An interstitial helium atom (He_{i}) in tetragonal Ca(O2)2 (I4/mmm) was studied in r2SCAN (remark: in a cell of 20 atoms), where its single-atom helium binding energy in the host equals -0.34 eV and its volume change on inserting one He atom equals 1.9 Å³.
Within r2SCAN, MgPdSn (F-43m) is found to have a volume of 20.8 Å³/atom.
hexagonal SrBe3O4 (P-62c) was studied in r2SCAN, where its magnetic moment per atom equals 0.00 μ_B/atom.
cubic Ti16Ru15Te(311) (Fm-3m) was studied in r2SCAN, where its E_surf equals 2.51 J/m^2.
orthorhombic CuIrTe2 (Pnnm) was studied in r2SCAN+rVV10, where its bulk modulus K equals 119 GPa.
Within HSE06, UB4O8 (C2/c) (remark: the magnetic order is undecided) is found to have a magnetic moment per atom of 0.00 μ_B/atom.
Within r2SCAN, monoclinic BiIn2O3F3(001) (P2_1/c) is found to have an E_surf of 0.66 J/m^2.
Within r2SCAN+rVV10, Y2In12Sn10PTe23 (Imm2) is found to have a formation energy of -0.44 eV/atom.